Computed values

When triclinic La12Cu5AlSi3Te3S25 in P1 is calculated with HSE06, the calculated band gap is 2.22 eV.